compound	space group	method	remark	result
GeSSe	No. 156	PBE+D3(BJ)	-	bulk elastic modulus 39 GPa
ScAlN2	C2/m	PBEsol	-	static dielectric constant ε_0 40.5
Ba₃Cr₂TeO₉	No. 186	r2SCAN	-	net magnetization 0.00 μB per atom
TaNb₃As₂N₂	No. 25	SevenNet-l3i5 (machine-learned potential)	doubtful: it relaxed to a cell whose proportions differ from the given one's by over 8%; without LO-TO splitting	highest phonon wavenumber at q = 0 (without LO–TO splitting) 472 cm-1